Calculated properties

When F8O5Y6 (C222) is calculated with r2SCAN meta-GGA, the DOS effective mass md* of the conduction band is 1.2 m_e, the conduction band effective density of states Nc at 300 K is 3.5e+19 cm⁻³, the energy offset of the second conduction band from the first is 0.26 eV, the valence-band hole effective mass is 1.9 m_e, the density of states effective mass of holes is 7.8 m_e and the effective DOS Nv (T = 300 K) is 5.5e+20 cm⁻³.
When BeFPSr (P4/nmm) is calculated with r2SCAN meta-GGA, the DOS effective mass md* of the conduction band is 0.78 m_e, the conduction band effective density of states Nc at 300 K is 1.7e+19 cm⁻³, the energy offset of the second conduction band from the first is 0.17 eV, the valence-band hole effective mass is 0.53 m_e, the density of states effective mass of holes is 3.2 m_e and the effective DOS Nv (T = 300 K) is 1.5e+20 cm⁻³.
We ran r2SCAN+rVV10 on C11H16N3O8P (P-1) and found that its DOS effective mass md* of the conduction band is 10 m_e, its conduction band effective density of states Nc at 300 K is 8e+20 cm⁻³, its energy offset of the second conduction band from the first is 0.09 eV, its valence-band hole effective mass is 21 m_e, its density of states effective mass of holes is 9.6 m_e and its effective DOS Nv (T = 300 K) is 7.4e+20 cm⁻³.
We ran r2SCAN meta-GGA on As4Cu3H2K4O16 (P21/c) and found that its DOS effective mass md* of the conduction band is 14 m_e, its conduction band effective density of states Nc at 300 K is 1.3e+21 cm⁻³, its CB1–CB2 separation within the CBM spin channel is 0.04 eV, its valence-band hole effective mass is 37 m_e, its density of states effective mass of holes is 12 m_e and its effective DOS Nv (T = 300 K) is 1.1e+21 cm⁻³.
When Ca2CdSnBr8 (P2/m) is calculated with r2SCAN+rVV10, the DOS effective mass md* of the conduction band is 2.0 m_e, the conduction band effective density of states Nc at 300 K is 7.3e+19 cm⁻³, the energy offset of the second conduction band from the first is 0.26 eV, the valence-band hole effective mass is 0.99 m_e, the density of states effective mass of holes is 1.2 m_e and the effective DOS Nv (T = 300 K) is 3.3e+19 cm⁻³.
When CsCu2Sc3Te6 (C2/m) is calculated with r2SCAN+rVV10, the DOS effective mass md* of the conduction band is 1.4 m_e, the conduction band effective density of states Nc at 300 K is 4.4e+19 cm⁻³, the energy offset of the second conduction band from the first is 0.44 eV, the valence-band hole effective mass is 0.27 m_e, the density of states effective mass of holes is 0.36 m_e and the effective DOS Nv (T = 300 K) is 5.5e+18 cm⁻³.
We ran r2SCAN+U on Na2Ni(PO4)F (P21/c) and found that its DOS effective mass md* of the conduction band is 16 m_e, its conduction band effective density of states Nc at 300 K is 1.6e+21 cm⁻³, its CB1–CB2 separation within the CBM spin channel is 0.00 eV, its energy separation to the opposite-spin conduction band minimum is 0.73 eV, its valence-band hole effective mass is 5.9 m_e and its density of states effective mass of holes is 3.3 m_e.
When Bi2GeSr5 (Pnma) is calculated with r2SCAN+rVV10, the DOS effective mass md* of the conduction band is 0.16 m_e, the conduction band effective density of states Nc at 300 K is 1.6e+18 cm⁻³, the energy offset of the second conduction band from the first is 0.11 eV, the valence-band hole effective mass is 0.79 m_e, the density of states effective mass of holes is 1.6 m_e and the effective DOS Nv (T = 300 K) is 4.9e+19 cm⁻³.
When LiTaS3 (C2/m) is calculated with r2SCAN meta-GGA, the DOS effective mass md* of the conduction band is 2.1 m_e, the conduction band effective density of states Nc at 300 K is 7.6e+19 cm⁻³, the energy offset of the second conduction band from the first is 0.02 eV, the valence-band hole effective mass is 0.78 m_e, the density of states effective mass of holes is 2.0 m_e and the effective DOS Nv (T = 300 K) is 7.1e+19 cm⁻³.
When ZnCoP2O7 (P-1) is calculated with r2SCAN+U, the DOS effective mass md* of the conduction band is 12 m_e, the conduction band effective density of states Nc at 300 K is 1.1e+21 cm⁻³, the CB1–CB2 separation within the CBM spin channel is 0.00 eV, the valence-band hole effective mass is 12 m_e, the density of states effective mass of holes is 9.2 m_e and the effective DOS Nv (T = 300 K) is 7e+20 cm⁻³.
When 3R-molybdenum diselenide is calculated with r2SCAN+rVV10, the DOS effective mass md* of the conduction band is 2.2 m_e, the conduction band effective density of states Nc at 300 K is 8.1e+19 cm⁻³, the energy offset of the second conduction band from the first is 0.76 eV, the valence-band hole effective mass is 0.93 m_e, the density of states effective mass of holes is 0.93 m_e and the effective DOS Nv (T = 300 K) is 2.3e+19 cm⁻³. As measured, MoSe2 (phase not stated) has a hole mass of 0.67 m_e (monolayer, spin-resolved, lighter of two spin-split valence bands).
When Ga7Se10 (R32) is calculated with r2SCAN+rVV10, the DOS effective mass md* of the conduction band is 0.66 m_e, the conduction band effective density of states Nc at 300 K is 1.3e+19 cm⁻³, the energy offset of the second conduction band from the first is 0.11 eV, the valence-band hole effective mass is 5.8 m_e, the density of states effective mass of holes is 9.0 m_e and the effective DOS Nv (T = 300 K) is 6.7e+20 cm⁻³.